First-principles data

| Formula | Symmetry | Case | Theory | Remark | Result |
|---|---|---|---|---|---|
| Pt2Si | I4/mmm | Si self-interstitial (Si_i) | PBEsol | the same calculation in r2SCAN missed its lab check on diffusion in compounds; a lower path may exist | Em along c 1.57 eV; Q∥c (formation plus migration), stoichiometric crystal at 300 °C 4.30 eV |
| the Al adatom on Al/Cu-terminated D513 Cu2Al3(11-20) | - | ideal cut | PBEsol | the same calculation in r2SCAN missed its lab check on pure metals' adatoms; this ideal face wouldn't be stable in equilibrium | migration energy barrier in the [001] direction 0.47 eV; activation energy for migration across [001] 1.28 eV |
| rock salt TiN | Fm-3m | O hopping between interstitial positions, path: the lowest for long-range travel | RPBE | not checked against measurements | activation barrier for hopping 1.08 eV; migration volume ΔVm = ∂Em/∂P 0.9 Å³; biaxial strain sensitivity of the activation energy for migration, (001) plane, tension positive -22 meV/%; strain derivative of the migration barrier for uniaxial stress along [100] (tensile strain positive) -9 meV/% |
| alpha-Ti | P63/mmc | Si–vacancy pair moving on the Ti sublattice, path: the lowest for long-range travel within one plane | PBEsol | - | activation barrier for hopping 1.13 eV |
| TiAlN2 | I41/amd | Mn diffusion via vacancies, ordered alloy, substitutional on the N site, paired with a N vacancy | PBEsol on r2SCAN geometries | not checked against measurements; a lower path may be missing; activation energies built on it missed their lab check | migration barrier in all three dimensions 3.03 eV; highest transition-state energy among the impurity hops, referenced to the ground-state impurity–vacancy complex 3.03 eV |
| fcc Ir | Fm-3m | Re–vacancy pair moving on the Ir sublattice, path: the lowest for long-range travel | PBEsol | - | activation barrier for hopping 3.52 eV |
| Rh | Fm-3m | Rh vacancy (V_Rh) diffusion, path: a nearest-neighbour hop | RPBE | - | activation barrier for hopping 1.73 eV |
| MoN | Pnma | Ru hopping between interstitial positions, b < c < a | HSE06 on r2SCAN geometries | not checked against measurements; the perfect host can distort, which makes this less sure; a hybrid on so coarse a k-mesh is unreliable in a metal | activation energy for migration in the [010] direction 2.87 eV |
| polar orthorhombic HfO2 | Pca21 | Cr hopping between interstitial positions, path: the lowest for long-range travel along one line, charge +3 | r²SCAN | not checked against measurements | activation barrier for hopping 3.34 eV; migration volume ΔVm = ∂Em/∂P -4.1 Å³ |
| Al adatom on Li-terminated L12 Al3Li(100) | - | lowest-energy surface reconstruction found within the (1×1) cell | RPBE | the same calculation in r2SCAN missed its lab check on pure metals' adatoms; its lowest form is Al on Li's site plus Li adatom; may not be converged with the cell's size; this form of the face wouldn't be stable in equilibrium | saddle-point energy for migration relative to the initial site 0.27 eV; activation energy for diffusion (formation + migration), stoichiometric crystal at 300 °C 0.49 eV; saddle-point energy relative to the unreconstructed defect 0.17 eV |
| W2C | P-31m | Si diffusion via vacancies, substituting for W, as a complex with a vacant W site | optB86b-vdW on r2SCAN geometries | not checked against measurements; activation energies built on it missed their lab check | activation energy for migration in the [001] direction 2.75 eV; upper bound on the 3D migration barrier 2.94 eV; highest transition-state energy among the impurity hops, referenced to the ground-state impurity–vacancy complex 2.75 eV |
| diffusion of the Ni self-interstitial along the Σ5 (310)[001] symmetric tilt grain boundary in fluorite NiSi2 | - | - | RPBE | not checked against measurements; the defect's lowest form includes an antisite, and might come apart | energy barrier to migration along [1-30] 1.30 eV |
| vanadium vacancy on the silicon/vanadium-terminated (11-20) face of C40-type VSi2 | - | non-reconstructed surface, lowest-γ termination | RPBE | the same calculation in r2SCAN missed its lab check on pure metals' adatoms; a lower path may exist; a lower form of the defect may exist; uses lower magnetic states in which it wasn't relaxed; this ideal face wouldn't be stable in equilibrium | migration energy barrier in the [001] direction 3.58 eV; Q∥ (E_f + Em) for diffusion parallel to [001], stoichiometric crystal at 300 °C 3.83 eV |
| beta-Si3N4 | - | Be hopping between interstitial positions, path: the lowest for long-range travel along one line, charge +2 | HSE06 | not checked against measurements | activation barrier for hopping 0.42 eV |
| diffusion of the interstitial H along the Σ5 (310)[001] symmetric tilt grain boundary in diamond-cubic Si | - | charge 0 | DD-PBE0 | not checked against measurements; its electronic state is unsure | energy barrier to migration along [001] 0.61 eV; lowest-direction migration energy relative to bulk 0.17 eV; migration barrier in the easiest direction minus the bulk's, plus the segregation energy -0.30 eV |
| Mo5Si3 | I4/mcm | Si monovacancy (VSi) | PBEsol | the same calculation in r2SCAN missed its lab check on diffusion in compounds | Em along c 0.92 eV; Q∥c (formation plus migration), stoichiometric crystal at 300 °C 2.60 eV |